| crystal | symmetry | system | functional | result |
|---|---|---|---|---|
| Ni2Si | Pnma | Cl_{i} diffusion, highest saddle point for 3D diffusion, Cl coordinated by 5 Ni and 2 Si, host Ni displaced from lattice sites | r2SCAN | vibrational energy ħω of Cl in the fixed host (lower of two modes across the path) 45 meV; vibrational energy ħω of Cl in the fixed host (higher of two modes across the path) 53 meV |
| HfN | Fm-3m | V_N–Cl complex, 6 Hf and 12 N around the chlorine atom | r2SCAN | vibrational energy ħω of Cl in the fixed host (lowest of three modes) 43 meV; vibrational energy ħω of Cl in the fixed host (middle of three modes) 43 meV; vibrational energy ħω of Cl in the fixed host (highest of three modes) 43 meV |
| MoSi2 | I4/mmm | interstitial Cl, most stable site, Cl next to 2 Mo and 6 Si | r2SCAN | vibrational energy ħω of Cl in the fixed host (lowest of three modes) 30 meV; vibrational energy ħω of Cl in the fixed host (middle of three modes) 46 meV; vibrational energy ħω of Cl in the fixed host (highest of three modes) 63 meV |
| Al3Nb | I4/mmm | chlorine interstitial, another low-energy configuration, Cl with 5 Al and 1 Nb neighbors and 1.43 Å from the closest Al site of the perfect crystal, host Al pushed off-site | r2SCAN | vibrational energy ħω of Cl in the fixed host (lowest of three modes) 24 meV; vibrational energy ħω of Cl in the fixed host (middle of three modes) 38 meV; vibrational energy ħω of Cl in the fixed host (highest of three modes) 46 meV |
| Al2Pt | Fm-3m | Cl_{i} diffusion, Cl kicks out a host Pt in its rest configuration, highest-energy saddle point for 3D diffusion, 2×Al and 2×Pt around Cl, displaced host Al | r2SCAN | vibrational energy ħω of Cl in the fixed host (lower of two modes across the path) 20 meV; vibrational energy ħω of Cl in the fixed host (higher of two modes across the path) 38 meV |
| ZrSi2 | Cmcm | chlorine interstitial, most stable configuration, Cl on the site of a displaced Si atom, 2 Zr and 7 Si neighboring Cl, host Si left off lattice positions | r2SCAN | vibrational energy ħω of Cl in the fixed host (lowest of three modes) 19 meV; vibrational energy ħω of Cl in the fixed host (middle of three modes) 22 meV; vibrational energy ħω of Cl in the fixed host (highest of three modes) 43 meV |